{"compound": "amorphous HfO₂ with 6.7×10¹⁴ OH/cm²", "system": "HfCl4 adsorbed on a full inhibitor layer of methanethiol (bound by MeSH + OH* → CH3S* + H2O; 3.3 per nm²), 1.19 nm² of surface per supercell", "method": "transition-state theory on ωB97M-V//r2SCAN+rVV10", "remark": "not checked against measurements; one patch of a glass that a learned potential made; with estimated vibrations", "Arrhenius activation energy of molecular desorption (250 °C) [eV]": 1.69, "log10 of the rate constant of molecular desorption in s⁻¹ (150 °C)": -2.4, "log10 of the rate constant of molecular desorption in s⁻¹ (250 °C)": 1.4, "log10 of the rate constant of molecular desorption in s⁻¹ (350 °C)": 4.0}
{"compound": "methylated amorphous SiO2 (a model of SiOCH), with 2.8 Si-CH3 and 1.4 OH per nm², carrying the product of O-H* + Ru(dmpd)2 → O-Ru(dmpd)* + Hdmpd", "system": "H2 adsorbed, 1.45 nm² cell", "method": "transition-state theory on rev-vdW-DF2//r2SCAN+rVV10", "remark": "not checked against measurements; one patch of a glass that a learned potential made; the precursor's own reaction is doubtful; the slab may have a lower form", "Arrhenius activation energy of molecular desorption (250 °C) [eV]": 0.33, "log10 of the rate constant of molecular desorption in s⁻¹ (150 °C)": 11.4, "log10 of the rate constant of molecular desorption in s⁻¹ (250 °C)": 12.2, "log10 of the rate constant of molecular desorption in s⁻¹ (350 °C)": 12.7, "log10 of the rate constant of molecular desorption in s⁻¹ (450 °C)": 13.0}
{"compound": "bare TiN(100) slab", "system": "reaction [C6H6N]* + TiI4 → I* + [C6H6N]TiI3* at a full inhibitor layer of aniline (bound by aniline → C6H6N* + ½ H2; 4.5 per nm²), cell footprint 1.78 nm², gas pressure set to 10 Pa", "method": "transition-state theory on optB88-vdW//r2SCAN+rVV10", "remark": "not checked against measurements; a higher saddle may lie on the way; a product has no bond to the surface, and might desorb; from a constrained structure, not a true saddle; other bonds change too; with estimated vibrations", "log10 of the reverse rate constant in s⁻¹ (400 °C)": -0.2}
{"compound": "W(110) (clean surface)", "system": "reaction C6H6N* + NH3 → aniline + NH2* at a full inhibitor layer of aniline (bound by aniline → C6H6N* + ½ H2; 2.7 per nm²), 1.48 nm² of surface per supercell", "method": "r2SCAN+rVV10", "H-N distance at the transition state (a bond that the reaction forms) [Å]": 1.21, "N-H distance at the transition state (a bond that the reaction breaks) [Å]": 1.37, "N-W distance at the transition state (a bond that the reaction breaks, shorter of two) [Å]": 2.20, "N-W distance at the transition state (a bond that the reaction breaks, longer of two) [Å]": 3.37, "C-W distance at the transition state (a bond that the reaction breaks, shortest of 11) [Å]": 2.17, "C-W distance at the transition state (a bond that the reaction breaks, longest of 11) [Å]": 3.11}
{"compound": "Cu(111) (clean surface)", "system": "(1-ethyl-1,4-cyclohexadiene)(ethylbenzene)ruthenium adsorbed on a full inhibitor layer of 3-hexyne (bound by hexyne → C6H9* + ½ H2; 2.7 per nm²), 1.48 nm² of surface per supercell", "method": "r2SCAN+rVV10", "shortest distance from the molecule's Ru to an inhibitor's H [Å]": 2.92, "height of the precursor's Ru above the undisturbed layer's top heavy atom [Å]": 2.5, "net Bader charge of the adsorbed molecule [e]": 0.02}